Calculated properties

BaSe7Tl4 (P4/mbm); r2SCAN+rVV10; formation energy -0.65 eV per atom
O11P2W2 (R-3m); r2SCAN+U; formation energy -2.22 eV per atom